First-principles data

Ga4Al2PBi5 [R3] by HSE -> calculated band gap 0.0 eV
CsGdTe4 [P4/nbm], (100) surface, 13.5 Å film by HISS -> calculated band gap 1.6 eV
GaZr2(11-20) [P6_3/mmc], 9.6 Å film by HSE -> calculated band gap 0.0 eV; vs expt.: bulk GaZr2 (C16, I4/mcm): band gap = 0 eV (a metal, no gap)
Au3Ag6In2, (001) film, about 10 Å thick (on the ordered crystal's own axes), with Co for the outermost Ag by HSE -> calculated band gap 0.0 eV
Hf2CN4 [P-3m1], (10-11) surface, 11.3 Å film by HSE -> calculated band gap 3.8 eV
MgCd2ZnS3Te [Pm] by r²SCAN -> calculated band gap 1.7 eV
Al5Ga2N7(100) [C2/m], 9.1 Å film by HSE (remark: doubtful: the cells may differ in a second way, such as a distortion that only some of them made, so their differences needn't come from the stated change) -> calculated band gap 3.1 eV
HfTiIr2Ni4Ge4 [I4mm] by BLYP -> calculated band gap 0.0 eV
Al2ZnSc3 [P4/mmm] by LDA -> calculated band gap 0.0 eV
V4N3 [Fmmm] by r²SCAN -> calculated band gap 0.0 eV
Ca6HfSe5S3 [Fmm2] by GW (G0W0 from r2SCAN) -> calculated band gap 3.7 eV
PtCaH4, (001)-oriented slab, about 10 Å thick (on the ordered crystal's own axes) by HSE12 -> calculated band gap 2.7 eV